Relaxed structures from a DFT study of these cases:
- interstitial O in Pd2Al3 (P-3m1)
- interstitial O next to a vacancy of Al in Pd2Al3 (P-3m1)
- off-center O on Pd's site in Pd2Al3 (P-3m1)
- O at a vacancy of Pd near Pd on Al's site in Pd2Al3 (P-3m1)

They can include metastable forms and reference structures, such as a clean host or a free molecule. Learned potentials proposed many of the starting structures, and made any amorphous part.

A periodic cell (Al108OPd72), relaxed in r2SCAN:
181
Lattice="0 0 -15.4877 12.6541 7.3058 -5.1626 0 -14.6116 -5.1626" pbc="T T T"
O 11.6 -5.479 -23.231
Pd 4.224 -9.738 -21.466
Pd 6.301 -6.089 -21.455
Pd 8.44 -2.441 -21.463
Pd 10.545 1.216 -21.463
Pd 10.45 -6.143 -21.36
Al 2.135 -10.944 -20.655
Al 8.41 -7.321 -20.645
Al 6.316 -3.649 -20.638
Al 10.54 -3.645 -20.568
Al 10.544 3.646 -20.65
Pd 6.321 -8.527 -19.834
Pd 8.418 -4.86 -19.824
Pd 12.653 -4.871 -19.838
Pd 10.545 -1.208 -19.838
Al 0.033 -9.651 -18.843
Al 4.218 -9.741 -18.82
Al 2.104 -6.081 -18.819
Al 6.323 -6.088 -18.817
Al 10.541 -6.091 -18.802
Al 4.216 -2.435 -18.822
Al 8.428 -2.426 -18.817
Al 12.652 -2.427 -18.819
Al 6.328 1.217 -18.824
Al 10.545 1.223 -18.821
Al 8.421 4.863 -18.825
Al 0.291 -12.009 -17.294
Al 2.124 -8.516 -17.312
Al 6.329 -8.522 -17.313
Al 4.217 -4.87 -17.314
Al 8.429 -4.871 -17.311
Al 6.329 -1.218 -17.316
Al 10.542 -1.217 -17.317
Al 8.441 2.428 -17.318
Al 12.652 2.44 -17.316
Al 10.512 5.998 -17.295
Pd 0.005 -9.736 -16.302
Pd 4.221 -9.74 -16.297
Pd 2.112 -6.084 -16.295
Pd 6.323 -6.09 -16.297
Pd 10.544 -6.089 -16.294
Pd 0 -2.445 -16.299
Pd 4.221 -2.436 -16.301
Pd 8.436 -2.436 -16.297
Pd 2.127 1.207 -16.314
Pd 6.335 1.214 -16.305
Pd 10.547 1.214 -16.3
Pd 8.423 4.848 -16.292
Pd 12.651 4.877 -16.3
Al 0.001 -7.299 -15.488
Al 4.219 -7.304 -15.481
Al 8.436 -7.306 -15.486
Al 6.328 -3.654 -15.485
Al 10.545 -3.654 -15.488
Al 2.111 -3.649 -15.485
Al 4.229 -0.004 -15.499
Al 8.437 -0.002 -15.488
Al 6.329 3.65 -15.488
Al 10.543 3.641 -15.476
Al 2.133 -10.945 -15.378
Pd 2.108 -8.514 -14.672
Pd 6.328 -8.523 -14.674
Pd 0 -4.869 -14.675
Pd 4.218 -4.867 -14.675
Pd 8.435 -4.869 -14.676
Pd 2.105 -1.212 -14.675
Pd 6.329 -1.221 -14.675
Pd 10.545 -1.218 -14.678
Pd 4.244 2.436 -14.683
Pd 8.435 2.427 -14.671
Pd 10.545 6.067 -14.661
Al 4.227 -9.736 -13.656
Al 2.107 -6.08 -13.657
Al 6.324 -6.088 -13.66
Al 10.543 -6.089 -13.662
Al 0.003 -2.428 -13.661
Al 4.215 -2.431 -13.659
Al 8.437 -2.433 -13.658
Al 2.204 1.201 -13.68
Al 6.331 1.21 -13.657
Al 10.544 1.216 -13.659
Al 8.434 4.867 -13.655
Al 0.002 -12.175 -12.151
Al 2.11 -8.521 -12.153
Al 6.318 -8.529 -12.157
Al 4.212 -4.865 -12.156
Al 8.43 -4.865 -12.156
Al 2.101 -1.217 -12.152
Al 6.322 -1.215 -12.154
Al 10.541 -1.206 -12.159
Al 8.436 2.434 -12.152
Al 4.232 2.445 -12.15
Al 10.542 6.083 -12.149
Pd 0 -9.739 -11.137
Pd 4.217 -9.742 -11.139
Pd 2.106 -6.086 -11.138
Pd 6.319 -6.083 -11.14
Pd 10.547 -6.087 -11.138
Pd 4.217 -2.435 -11.138
Pd 8.428 -2.431 -11.137
Pd 2.116 1.219 -11.14
Pd 6.332 1.218 -11.133
Pd 10.546 1.221 -11.139
Pd 8.433 4.868 -11.134
Al 8.412 -7.32 -10.435
Al 10.54 -3.644 -10.408
Al 2.109 -10.959 -10.327
Al 0.001 -7.307 -10.328
Al 4.216 -7.305 -10.332
Al 2.105 -3.652 -10.328
Al 6.321 -3.65 -10.325
Al 4.224 -0.003 -10.325
Al 8.44 -0.001 -10.322
Al 6.329 3.652 -10.319
Al 10.545 3.654 -10.322
Al 0.005 -0.009 -10.243
Pd 0.001 -12.176 -9.519
Pd 2.112 -8.521 -9.516
Pd 6.324 -8.525 -9.515
Pd -0.001 -4.874 -9.512
Pd 4.213 -4.871 -9.518
Pd 8.429 -4.872 -9.511
Pd 2.117 -1.222 -9.513
Pd 6.328 -1.218 -9.512
Pd 10.548 -1.224 -9.512
Pd 4.226 2.43 -9.51
Pd 8.439 2.433 -9.513
Pd 12.652 2.439 -9.513
Pd 10.545 6.087 -9.513
Al 0.003 -9.735 -8.501
Al 4.216 -9.742 -8.5
Al 10.255 -6.256 -8.518
Al 2.109 -6.086 -8.499
Al 6.313 -6.097 -8.5
Al 0.004 -2.447 -8.491
Al 4.223 -2.438 -8.496
Al 8.444 -2.436 -8.498
Al 2.115 1.212 -8.494
Al 6.333 1.212 -8.494
Al 10.547 1.213 -8.497
Al 8.435 4.868 -8.497
Al 0.004 -12.174 -7.011
Al 2.111 -8.52 -6.996
Al 6.327 -8.523 -6.992
Al 0.001 -4.869 -6.991
Al 4.214 -4.863 -6.993
Al 8.341 -4.854 -6.97
Al 2.108 -1.22 -6.992
Al 6.33 -1.222 -6.991
Al 10.542 -1.225 -6.99
Al 4.221 2.435 -6.991
Al 8.438 2.427 -6.994
Al 10.547 6.08 -6.994
Pd 0 -9.72 -5.989
Pd 2.11 -6.079 -5.98
Pd 0 -2.435 -5.972
Pd 4.216 -2.432 -5.975
Pd 2.11 1.217 -5.974
Pd 6.327 1.214 -5.975
Pd 8.437 4.861 -5.978
Al 0.002 -7.294 -5.174
Al 4.216 -7.302 -5.163
Al 2.108 -3.651 -5.163
Al 0 0.001 -5.163
Al 4.218 0.001 -5.165
Al 8.435 -0.004 -5.165
Al 6.327 3.651 -5.169
Pd 0.095 -12.121 -4.453
Pd 2.122 -8.501 -4.358
Pd 2.109 -1.217 -4.353
Pd 4.222 2.437 -4.354
Pd 8.433 2.431 -4.355
Pd 4.21 -4.867 -4.346
Pd 6.324 -1.217 -4.349
Pd 10.54 6.083 -4.348
Al 0.003 -2.436 -3.333
Al 2.116 1.218 -3.339
Al 0 -4.876 -1.829
Al 2.117 -1.227 -1.834
Al 4.222 2.435 -1.833
Al 0.005 -0.008 -0.083

A periodic cell (Al108OPd72), relaxed in r2SCAN:
181
Lattice="0 0 -15.4877 12.6541 7.3058 -5.1626 0 -14.6116 -5.1626" pbc="T T T"
Al 10.463 -6.03 -24.004
Pd 12.627 -7.308 -23.182
Al 12.63 -4.77 -22.456
Al 10.411 -8.526 -22.438
Pd 8.409 -9.753 -21.452
Pd 4.213 -9.743 -21.464
Pd 6.326 -6.089 -21.457
Pd 10.553 -6.089 -21.456
Pd 8.441 -2.43 -21.459
Pd 10.558 1.223 -21.459
Pd 12.652 4.856 -21.45
Al 4.216 -7.307 -20.642
Al 8.423 -7.304 -20.628
Al 10.548 -3.64 -20.645
Al 8.445 0.005 -20.646
Al 12.645 -7.309 -20.499
Pd 6.318 -8.533 -19.838
Pd 8.443 -4.868 -19.835
Pd 10.558 -1.207 -19.838
Al 2.116 -13.267 -18.865
Al 4.206 -9.759 -18.825
Al 0.01 -9.739 -18.829
Al 2.113 -6.074 -18.816
Al 6.326 -6.094 -18.822
Al 10.538 -6.084 -18.812
Al 4.214 -2.427 -18.838
Al 8.456 -2.433 -18.825
Al 6.326 1.215 -18.828
Al 10.567 1.238 -18.828
Al 12.416 4.774 -18.815
Al 8.433 4.863 -18.829
Al 2.115 -8.484 -17.31
Al 6.318 -8.529 -17.317
Al 4.213 -4.869 -17.319
Al 8.437 -4.875 -17.315
Al 6.365 -1.221 -17.332
Al 10.549 -1.21 -17.317
Al 8.441 2.429 -17.324
Pd 4.287 -2.465 -16.359
Pd 0.011 -9.715 -16.293
Pd 4.213 -9.739 -16.3
Pd 2.113 -6.051 -16.293
Pd 6.333 -6.102 -16.304
Pd 10.546 -6.087 -16.299
Pd 8.441 -2.432 -16.299
Pd 2.123 1.214 -16.294
Pd 6.338 1.221 -16.311
Pd 10.547 1.213 -16.299
Pd 12.635 4.885 -16.314
Al 4.205 -0.031 -15.675
Al 2.114 -10.979 -15.517
Al 6.323 -10.957 -15.495
Al 0.018 -7.272 -15.472
Al 4.212 -7.298 -15.493
Al 8.436 -7.308 -15.484
Al 6.345 -3.666 -15.516
Al 10.547 -3.653 -15.479
Al 0.093 -0.06 -15.541
Al 8.425 -0.006 -15.475
Al 6.309 3.638 -15.472
Al 10.538 3.646 -15.49
Al 2.147 -3.282 -15.164
Pd 0.011 -12.172 -14.675
Pd 2.111 -8.531 -14.671
Pd 6.323 -8.529 -14.675
Pd 4.213 -4.856 -14.697
Pd 8.441 -4.872 -14.677
Pd 0.049 -4.819 -14.673
Pd 6.277 -1.21 -14.671
Pd 10.546 -1.216 -14.676
Pd 4.213 2.391 -14.68
Pd 8.435 2.433 -14.677
Pd 10.531 6.078 -14.659
Al 0.008 -9.73 -13.654
Al 4.211 -9.749 -13.666
Al 8.436 -9.737 -13.662
Al 2.127 -6.08 -13.667
Al 6.318 -6.084 -13.667
Al 10.553 -6.093 -13.66
Al 8.418 -2.425 -13.663
O 2.541 -2.128 -13.743
Al 6.329 1.21 -13.664
Al 10.539 1.218 -13.66
Al 8.421 4.858 -13.65
Al 4.336 -2.527 -13.619
Al 0.008 -12.184 -12.152
Al 2.114 -8.522 -12.154
Al 6.32 -8.52 -12.158
Al 8.436 -4.87 -12.16
Al 2.11 -1.365 -12.172
Al 10.539 -1.22 -12.157
Al 4.231 2.433 -12.157
Al 8.437 2.43 -12.154
Al 0.012 -4.887 -12.145
Al 4.233 -4.896 -12.143
Al 6.333 -1.207 -12.143
Al 10.546 6.088 -12.144
Pd 2.103 1.146 -11.207
Pd 0 -9.748 -11.135
Pd 4.221 -9.749 -11.143
Pd 8.427 -9.738 -11.146
Pd 2.109 -6.091 -11.137
Pd 6.331 -6.092 -11.137
Pd 10.557 -6.096 -11.142
Pd 4.259 -2.449 -11.082
Pd 8.438 -2.438 -11.139
Pd 12.652 -2.426 -11.145
Pd 6.331 1.219 -11.137
Pd 10.549 1.216 -11.137
Pd 8.437 4.871 -11.134
Al 4.228 -0.016 -10.353
Al 2.111 -10.961 -10.329
Al 0.001 -7.312 -10.33
Al 4.219 -7.313 -10.326
Al 8.432 -7.303 -10.337
Al 2.115 -3.669 -10.307
Al 6.336 -3.658 -10.312
Al 10.547 -3.653 -10.336
Al 8.442 0.001 -10.319
Al 10.545 3.651 -10.325
Pd 0.006 -12.183 -9.515
Pd 2.107 -8.524 -9.513
Pd 6.325 -8.531 -9.517
Pd 10.54 -8.493 -9.506
Pd -0.001 -4.873 -9.511
Pd 4.224 -4.886 -9.502
Pd 8.427 -4.863 -9.514
Pd 12.644 -4.892 -9.515
Pd 2.117 -1.239 -9.513
Pd 6.346 -1.214 -9.5
Pd 10.551 -1.216 -9.516
Pd 4.207 2.418 -9.53
Pd 8.432 2.438 -9.513
Pd 10.548 6.087 -9.514
Al 0 -9.747 -8.499
Al 4.213 -9.739 -8.503
Al 2.113 -6.091 -8.495
Al 6.327 -6.099 -8.493
Al 0 -2.449 -8.491
Al 4.237 -2.443 -8.478
Al 8.448 -2.427 -8.493
Al 2.122 1.204 -8.511
Al 6.327 1.213 -8.5
Al 10.549 1.224 -8.497
Al 0.01 -12.183 -6.995
Al 4.227 -12.155 -7.006
Al 2.107 -8.523 -6.992
Al 6.321 -8.528 -6.993
Al 0.002 -4.872 -6.989
Al 4.215 -4.877 -6.986
Al 8.425 -4.863 -6.984
Al 2.11 -1.222 -6.982
Al 6.333 -1.211 -6.988
Al 10.557 -1.209 -6.992
Al 4.215 2.427 -7.001
Al 8.437 2.434 -6.995
Al 10.554 6.085 -6.993
Pd 2.106 -6.093 -5.974
Pd 0.002 -2.437 -5.975
Pd 4.221 -2.436 -5.973
Pd 2.112 1.211 -5.983
Pd 6.332 1.223 -5.981
Al 2.104 -10.948 -5.187
Al 2.112 -3.654 -5.164
Al 6.332 -3.652 -5.172
Al 0.005 -0.004 -5.159
Al 4.221 -0.003 -5.162
Al 6.325 3.649 -5.156
Al 10.528 3.651 -5.224
Al 0.002 -7.3 -5.149
Pd 0.003 -4.863 -4.352
Pd 4.222 -4.872 -4.356
Pd 6.338 -1.217 -4.361
Pd 4.215 2.43 -4.36
Pd 8.435 2.436 -4.358
Pd 2.108 -8.517 -4.348
Pd 2.11 -1.222 -4.331
Al 0.012 -2.424 -3.325
Al 2.11 1.19 -3.328
Al 0.012 -4.87 -1.828
Al 2.121 -1.254 -1.752

A periodic cell (Al108OPd72), relaxed in r2SCAN:
181
Lattice="0 0 -15.4877 12.6541 7.3058 -5.1626 0 -14.6116 -5.1626" pbc="T T T"
Al 8.422 -9.743 -23.982
Al 10.521 -5.97 -24.013
O 10.415 -5.037 -22.408
Al 12.483 -4.841 -22.445
Pd 2.125 -13.383 -21.479
Pd 4.223 -9.735 -21.461
Pd 8.44 -9.709 -21.458
Pd 6.401 -6.091 -21.476
Pd 12.622 -2.472 -21.457
Pd 10.545 1.222 -21.465
Pd 12.645 4.863 -21.466
Pd 8.433 -2.436 -21.444
Al 10.51 -3.877 -20.81
Al 6.342 -10.947 -20.662
Al 12.641 -0.026 -20.662
Al 12.569 -7.257 -20.575
Al 6.314 -3.641 -20.635
Al 8.44 -0.001 -20.647
Al 10.542 3.668 -20.626
Al 8.465 -7.279 -20.492
Pd 4.235 -12.163 -19.845
Pd 6.327 -8.523 -19.83
Pd 10.534 -8.523 -19.844
Pd 8.389 -4.849 -19.811
Pd 10.539 -1.255 -19.847
Pd 12.649 2.41 -19.845
Al 10.54 -6.057 -18.898
Al 0.007 -9.751 -18.821
Al 4.218 -9.733 -18.817
Al 2.112 -6.093 -18.823
Al 6.301 -6.086 -18.811
Al 4.219 -2.43 -18.822
Al 8.432 -2.437 -18.816
Al 12.651 -2.433 -18.818
Al 6.334 1.224 -18.821
Al 10.54 1.186 -18.826
Al 4.207 -12.177 -17.311
Al 2.092 -8.535 -17.314
Al 6.329 -8.52 -17.311
Al 10.543 -8.5 -17.322
Al 4.207 -4.873 -17.313
Al 8.44 -4.88 -17.311
Al 12.644 -4.881 -17.315
Al 6.325 -1.21 -17.314
Al 10.542 -1.231 -17.321
Al 8.446 2.449 -17.313
Al 12.647 2.43 -17.308
Al 10.534 5.962 -17.274
Pd 2.056 -13.413 -16.319
Pd 4.217 -9.742 -16.295
Pd 8.438 -9.738 -16.291
Pd 2.102 -6.093 -16.302
Pd 6.319 -6.089 -16.29
Pd 10.542 -6.086 -16.32
Pd 4.212 -2.437 -16.301
Pd 8.432 -2.436 -16.296
Pd 6.333 1.226 -16.299
Pd 10.547 1.209 -16.3
Al 2.108 -10.962 -15.492
Al 6.324 -10.958 -15.499
Al 4.211 -7.311 -15.49
Al 8.433 -7.304 -15.491
Al 12.65 -7.303 -15.491
Al 2.11 -3.663 -15.491
Al 6.324 -3.653 -15.48
Al 10.542 -3.653 -15.49
Al 4.227 0.001 -15.494
Al 8.437 0 -15.494
Al 10.551 3.639 -15.464
Pd 0.012 -12.153 -14.665
Pd 4.209 -12.179 -14.678
Pd 2.098 -8.529 -14.682
Pd 6.322 -8.53 -14.669
Pd 10.543 -8.52 -14.671
Pd 4.217 -4.875 -14.676
Pd 8.433 -4.869 -14.677
Pd 12.652 -4.869 -14.678
Pd 2.1 -1.214 -14.681
Pd 6.329 -1.217 -14.679
Pd 10.546 -1.214 -14.674
Pd 8.44 2.434 -14.672
Al 2.103 -13.39 -13.659
Al 4.21 -9.74 -13.659
Al 8.438 -9.735 -13.651
Al 2.104 -6.098 -13.658
Al 6.324 -6.094 -13.658
Al 10.543 -6.085 -13.677
Al 0.024 -2.541 -13.682
Al 4.227 -2.441 -13.665
Al 8.439 -2.431 -13.661
Al 6.328 1.223 -13.656
Al 10.546 1.217 -13.657
Al 2.196 1.264 -13.687
Al 12.645 4.87 -13.654
Al 8.429 4.851 -13.646
Pd 0.028 -0.007 -12.967
Al 2.11 -8.527 -12.153
Al 6.325 -8.519 -12.151
Al 4.213 -4.876 -12.154
Al 8.421 -4.862 -12.164
Al 6.328 -1.209 -12.156
Al 10.542 -1.215 -12.153
Al 10.535 -8.515 -12.145
Al 2.189 -1.265 -12.134
Al 8.437 2.43 -12.146
Pd 10.537 -6.072 -11.155
Pd -0.001 -9.745 -11.133
Pd 4.223 -9.743 -11.14
Pd 8.448 -9.727 -11.122
Pd 2.107 -6.091 -11.134
Pd 6.321 -6.085 -11.138
Pd 0.008 -2.417 -11.136
Pd 4.226 -2.438 -11.136
Pd 8.432 -2.428 -11.14
Pd 6.321 1.222 -11.133
Pd 10.547 1.216 -11.136
Pd 12.649 4.875 -11.136
Al 10.545 -3.638 -10.35
Al 2.11 -10.956 -10.321
Al 0 -7.311 -10.335
Al 4.217 -7.305 -10.327
Al 8.428 -7.297 -10.322
Al 2.109 -3.654 -10.318
Al 6.324 -3.647 -10.329
Al 4.197 0.008 -10.331
Al 8.434 0.005 -10.322
Al 10.543 3.652 -10.321
Pd 2.108 -8.521 -9.512
Pd 6.328 -8.523 -9.514
Pd 0.005 -4.883 -9.504
Pd 4.221 -4.864 -9.512
Pd 8.418 -4.872 -9.527
Pd 2.094 -1.215 -9.506
Pd 6.318 -1.212 -9.515
Pd 10.548 -1.218 -9.512
Pd 8.429 2.441 -9.508
Pd 10.552 -8.459 -9.45
Al -0.001 -9.739 -8.498
Al 4.222 -9.734 -8.496
Al 2.123 -6.083 -8.492
Al 6.341 -6.089 -8.497
Al 4.215 -2.433 -8.491
Al 8.422 -2.411 -8.502
Al 6.322 1.216 -8.497
Al 10.541 1.217 -8.497
Al 12.649 4.876 -8.5
Al 0.003 -12.163 -7.001
Al 4.233 -12.164 -6.999
Al 2.118 -8.521 -6.99
Al 6.328 -8.515 -6.988
Al 0.003 -4.87 -6.987
Al 4.25 -4.881 -6.988
Al 8.481 -4.781 -6.994
Al 2.101 -1.212 -6.989
Al 6.33 -1.218 -6.987
Al 10.539 -1.22 -6.987
Al 4.213 2.433 -6.993
Al 8.442 2.44 -6.987
Al 12.649 2.423 -6.997
Pd 0.003 -9.736 -5.976
Pd 2.118 -6.09 -5.973
Pd 4.214 -2.433 -5.973
Pd 2.108 1.218 -5.972
Pd 6.328 1.225 -5.978
Al 2.117 -10.948 -5.169
Al 0.003 -7.301 -5.15
Al 4.243 -7.295 -5.179
Al 2.11 -3.654 -5.175
Al 4.219 0.002 -5.166
Al 6.33 3.653 -5.157
Pd 0.017 -12.195 -4.351
Pd 2.111 -8.52 -4.352
Pd 0.003 -4.865 -4.354
Pd 4.222 -4.871 -4.352
Pd 2.109 -1.22 -4.35
Pd 4.218 2.437 -4.354
Pd 8.439 2.433 -4.351
Pd 6.323 -1.205 -4.347
Al 2.109 1.217 -3.344
Al 2.119 -1.221 -1.838
Al 0.01 0.001 -0.158

A periodic cell (Al107OPd72), relaxed in r2SCAN:
180
Lattice="0 0 -15.4877 12.6541 7.3058 -5.1626 0 -14.6116 -5.1626" pbc="T T T"
Al 8.463 -9.722 -23.994
Al 12.651 -2.468 -23.994
Al 10.573 -6.104 -23.925
Pd 4.21 -9.756 -21.461
Pd 8.434 -9.74 -21.467
Pd 12.653 -2.434 -21.467
Pd 10.554 1.232 -21.461
Pd 6.313 -6.094 -21.445
Pd 10.537 -6.084 -21.442
Pd 8.434 -2.42 -21.445
Al 8.43 -7.305 -20.653
Al 10.542 -3.648 -20.653
Al 2.095 -10.994 -20.646
Al 12.652 -7.305 -20.642
Al 6.32 -3.649 -20.642
Al 10.569 3.683 -20.646
Pd 6.322 -8.526 -19.837
Pd 8.425 -4.864 -19.829
Pd 10.545 -1.212 -19.837
Al 2.066 -13.416 -18.852
Al 12.652 4.919 -18.852
Al 4.219 -9.754 -18.82
Al 2.108 -6.106 -18.825
Al 6.322 -6.09 -18.813
Al 10.542 -6.086 -18.838
Al 4.207 -2.429 -18.821
Al 8.435 -2.43 -18.813
Al 6.342 1.227 -18.825
Al 10.556 1.223 -18.82
Al 0.004 -12.18 -17.319
Al 2.107 -8.528 -17.319
Al 6.325 -8.528 -17.316
Al 4.215 -4.868 -17.316
Al 8.44 -4.873 -17.31
Al 6.324 -1.216 -17.316
Al 10.548 -1.213 -17.316
Al 8.439 2.439 -17.319
Al 10.551 6.086 -17.319
Pd 2.108 -13.393 -16.307
Pd 4.218 -9.738 -16.297
Pd 2.113 -6.09 -16.303
Pd 6.335 -6.084 -16.291
Pd 10.563 -6.099 -16.343
Pd 0.032 -2.484 -16.303
Pd 4.227 -2.44 -16.308
Pd 8.436 -2.445 -16.291
Pd 2.167 1.214 -16.303
Pd 6.331 1.216 -16.303
Pd 10.542 1.216 -16.297
Pd 12.652 4.871 -16.307
Al 2.111 -10.958 -15.49
Al 0.002 -7.306 -15.49
Al 4.222 -7.301 -15.489
Al 8.44 -7.321 -15.505
Al 6.329 -3.654 -15.481
Al 2.118 -3.648 -15.473
Al 10.56 -3.649 -15.505
Al 4.218 -0.01 -15.473
Al 8.434 -0.005 -15.489
Al 6.328 3.651 -15.49
Al 10.545 3.651 -15.49
Pd 0.004 -12.173 -14.685
Pd 4.221 -12.173 -14.679
Pd 2.112 -8.523 -14.679
Pd 6.335 -8.521 -14.679
Pd 0.009 -4.888 -14.667
Pd 4.217 -4.866 -14.675
Pd 8.458 -4.883 -14.65
Pd 2.093 -1.209 -14.679
Pd 6.323 -1.22 -14.675
Pd 10.547 -1.226 -14.679
Pd 4.238 2.437 -14.667
Pd 8.437 2.433 -14.679
Pd 12.653 2.431 -14.679
Pd 10.544 6.083 -14.685
Al 10.539 -6.085 -13.822
Al 0.002 -9.734 -13.667
Al 4.228 -9.735 -13.66
Al 8.485 -9.697 -13.651
Al 2.11 -6.089 -13.658
Al 6.318 -6.091 -13.653
Al 12.64 -2.499 -13.651
Al 4.184 -2.416 -13.67
Al 8.434 -2.426 -13.653
Al 6.328 1.218 -13.658
Al 10.544 1.206 -13.66
Al 8.431 4.865 -13.667
O 11.591 -6.692 -12.471
Al 0.013 -12.165 -12.174
Al 2.117 -8.519 -12.157
Al 6.341 -8.518 -12.155
Al 0 -4.857 -12.158
Al 4.214 -4.862 -12.153
Al 2.099 -1.212 -12.165
Al 6.317 -1.219 -12.153
Al 10.547 -1.232 -12.155
Al 4.206 2.428 -12.158
Al 8.436 2.426 -12.157
Al 10.542 6.071 -12.174
Al 8.378 -4.837 -12.128
Pd 0.008 -9.727 -11.152
Pd 8.454 -9.714 -11.151
Pd 12.64 -2.464 -11.151
Pd 8.428 4.856 -11.152
Pd 4.234 -9.736 -11.141
Pd 2.109 -6.088 -11.134
Pd 6.307 -6.081 -11.129
Pd 4.211 -2.431 -11.139
Pd 8.42 -2.421 -11.129
Pd 6.327 1.217 -11.134
Pd 10.549 1.202 -11.141
Pd 10.346 -5.973 -10.883
Al 2.13 -10.954 -10.346
Al 6.356 -10.94 -10.339
Al 0.001 -7.31 -10.325
Al 4.212 -7.308 -10.32
Al 8.396 -7.313 -10.266
Al 2.102 -3.65 -10.328
Al 6.307 -3.641 -10.302
Al 10.532 -3.615 -10.266
Al 4.212 0.005 -10.328
Al 8.435 0.007 -10.32
Al 12.652 -0.035 -10.339
Al 10.552 3.632 -10.346
Al 6.331 3.654 -10.325
Pd 0.028 -12.148 -9.559
Pd 10.535 6.05 -9.559
Pd 2.107 -8.536 -9.516
Pd 6.321 -8.521 -9.504
Pd 10.558 -8.514 -9.519
Pd 4.198 -4.868 -9.506
Pd 12.652 -4.886 -9.519
Pd 8.365 -4.83 -9.455
Pd 2.105 -1.216 -9.521
Pd 6.315 -1.202 -9.506
Pd 10.54 -1.213 -9.504
Pd 8.446 2.443 -9.516
Al 4.219 -9.747 -8.496
Al 2.105 -6.107 -8.494
Al 6.305 -6.075 -8.479
Al 0.002 -2.44 -8.506
Al 4.214 -2.433 -8.496
Al 8.413 -2.422 -8.479
Al 2.114 1.218 -8.506
Al 6.341 1.23 -8.494
Al 10.551 1.22 -8.496
Al 0.049 -12.487 -6.991
Al 2.089 -8.554 -6.996
Al 6.323 -8.527 -6.988
Al 0.002 -4.884 -6.997
Al 4.207 -4.875 -6.985
Al 8.419 -4.861 -6.967
Al 2.115 -1.221 -7
Al 6.325 -1.205 -6.985
Al 10.546 -1.213 -6.988
Al 4.23 2.44 -6.997
Al 8.452 2.468 -6.996
Al 10.838 6.201 -6.991
Pd 2.104 -6.111 -5.975
Pd 0.008 -2.448 -5.987
Pd 4.218 -2.435 -5.974
Pd 2.124 1.217 -5.987
Pd 6.344 1.234 -5.975
Al 4.205 -7.322 -5.164
Al 2.112 -3.665 -5.17
Al 0.02 -0.011 -5.229
Al 4.23 0.003 -5.17
Al 8.444 0.019 -5.164
Pd 2.1 -8.553 -4.351
Pd 0.007 -4.89 -4.362
Pd 2.113 -1.22 -4.358
Pd 4.238 2.439 -4.362
Pd 8.457 2.458 -4.351
Pd 4.211 -4.878 -4.349
Pd 6.331 -1.208 -4.349
Al 0.03 -2.476 -3.354
Al 2.159 1.212 -3.354
Al 0.01 -4.869 -1.829
Al 2.062 -1.191 -1.811
Al 4.221 2.426 -1.829
